Computed values

Task: estimate the DFT-r2SCAN result for the 19 non-hydroxyl O atoms (those within 4 Å of the defect) at an O vacancy holding two H (charge +2; as one H on metal and a hydroxyl; the missing O was bonded to 2 Ga and 1 Zn; nearest metals Ga at 1.6 Å, Zn at 2.7 Å, Ga at 2.8 Å, Ga at 2.8 Å and Ga at 3.1 Å) in amorphous In-Ga-Zn-O (In:Ga:Zn = 1:2:1) (remark: not checked against measurements; a learned potential made the glass; without the cell's charged background, about 0.2 eV higher per unit of positive charge).
Answer: site-averaged initial-state O 1s CLBE shift relative to the same sites without the defect 0.18 eV

Task: estimate the DFT-r2SCAN result for the 20 O atoms (those within 4 Å of the defect) at an O vacancy with one H 3.4 Å away (charge -1; as H on metal; the missing O was bonded to 1 In, 1 Ga and 2 Zn; the metals nearest to the vacant site are In at 1.4 Å, In at 2.1 Å, In at 2.1 Å, Zn at 3.0 Å and Ga at 3.4 Å) in amorphous In-Ga-Zn oxide (In:Ga:Zn = 4:2:3) (remark: not checked against measurements; a learned potential made the glass; metals trap two of the electrons, and in HSE06 such forms are almost never as stable as charge +1; without the cell's charged background, about 0.2 eV higher per unit of positive charge).
Answer: site-averaged initial-state O 1s CLBE shift relative to the same sites without the defect -0.15 eV